DFT results

Crystal	Case	Functional	Remark	Result
amorphous ternary oxide containing indium and gallium in a mole ratio of 3 to 1	O atom (neighbours Ga at 1.86 Å (which has 4 O), Ga at 1.90 Å (4 O), In at 2.14 Å (6 O)), sample 1, generated by quenching, no defect introduced	r²SCAN ΔSCF	not checked against measurements; a learned potential made the glass	core-level O 1s binding-energy shift (relative to its element's mean in the defect-free film) 0.41 eV
gas-phase ion-pair formation e⁻ + CuCl(vtms) → Cu(vtms)⁺ (rearranged) + Cl⁻ + e⁻	vtms: vinyltrimethylsilane	ωB97M-V//ωB97X-D3(BJ)	not checked against measurements	thermochemical threshold energy at 0 K 6.90 eV
O interstitial in an electrode/dielectric/electrode stack of amorphous Al2O3 between TiN(001)	at interface 1, 7.4 Å from the electrode's outer plane, in amorphous Al2O3, 8.6×10¹³ per cm²	LAK	one site in one model; includes another atom's leaving its site	charge state at the electrode's Fermi level -2 e; number of Bader electrons that the electrode gains from the defect -1.34; Bader charge of the O atom -1.69 e
gaseous AlBr2	name: aluminium dibromide	ωB97M-V//ωB97X-D3(BJ)	not checked against measurements	vertical ionization energy 8.43 eV; vertical electron affinity 2.01 eV; adiabatic electron affinity 2.58 eV; anion vertical detachment energy 3.06 eV